Task: estimate the PET-MAD-S 1.6 (machine-learned potential) result for a (010)-oriented surface of Ga$_3$Al$_2$PAs$_4$ in #8 (slab thickness = 6.0 Å).
Answer: surface energy 0.82 J/m2